According to mTASK, ordered Ba<sub>0.5</sub>Sr<sub>0.5</sub>CaZnN<sub>2</sub> (Amm2, no. 38) has a calculated VBM–CBM gap of 1.7 eV.
According to HISS, a (110) film of HfCu2In (about 9 Å thick) has a calculated VBM–CBM gap of 0.0 eV.